## SrMgF4 (space group P21, No. 4), using the r²SCAN-relaxed structure
G0W0 and the Bethe-Salpeter equation, for the lowest exciton, which may be dark or indirect results
computed optical band gap: 10.32 eV

## BeAl2O4 (space group Pnma), on the r2SCAN structure
LAK results
computed smallest valence-to-conduction band separation at the same k-point: 7.69 eV
measured: band gap = 9.0 eV (chrysoberyl, single crystal)